PBEsol run on Ni₂Si₂Y (space group No. 139), -2% biaxial strain in the (110) plane finished: N(E) within ~0.2 eV of EF = 0.584 states/eV per atom, total energy per atom referenced to zero strain = 9.130 meV/atom, ⟨σ∥⟩ (tension positive) = -4.942 GPa
PBEsol run on H₂IKS (space group No. 51) (remark: without LO-TO splitting) finished: ω_max(Γ) = 2378 1/cm
HSE06 run on Sc4Ti2MgZnN2 (space group I4/mmm) finished: volume per atom = 16.3 Å³/atom
PET-MAD-S 1.6 (machine-learned potential) run on AlAs₆In₅ (space group No. 156) finished: ΔEf = -0.40 eV/atom